Simulation summary

elementary step Co(CO)3(NO)* → Co(CO)3* + NO* over the Co/Si termination of CoSi(100) after deposition of 20.5 Co atoms per nm², simulation cell of 1.17 nm² in the surface plane | rev-vdW-DF2 | stretched Co-N bond length in the TS geometry (bond breaking) 2.13 Å | TS imaginary mode frequency with a frozen slab (absolute value) 233 cm-1 | q_Bader(ads) at the TS -1.58 e | ZPE correction to E_a,fwd -0.03 eV